crystal & space group & theory & calculated band gap [eV] \\
\hline
Al$_{2}$SeS & P2/m, no. 10 & HSE06 & 1.93 \\
Sr2AlSbO6 & Fm-3m & r2SCAN & 3.14 \\
AuScS$_{2}$ & P6$_{3}$/mmc, no. 194 & r²SCAN+rVV10 & 1.21 \\
LuRu2P2 & I4/mmm & r2SCAN & 0.00 \\
Ag$_{2}$TiO$_{3}$ & C2/m, no. 12 & DD-r²SCANH with spin-orbit coupling & 2.53 \\
Sc$_{4}$O$_{4}$SeS & Pmmn, no. 59 & HSE06 & 2.65 \\
Li$_{3}$SrAlS$_{4}$ & P2$_{1}$/m, no. 11 & HSE06 & 4.35 \\
BaLuInTe$_{4}$ & Pnma, no. 62 & HSE06 & 1.16 \\
K$_{5}$AlS$_{4}$ & I222, no. 23 & r2SCAN & 2.81 \\
SrHf(BO$_{3}$)$_{2}$ & R$\bar{3}$, no. 148 & DD-r²SCANH with spin-orbit coupling & 8.94 \\
HgZnO$_{2}$ & R$\bar{3}$m, no. 166 & DD-r²SCANH with spin-orbit coupling & 2.51 \\
Ce$_{2}$PON & P3m1, no. 156 & HSE06 & 1.31 \\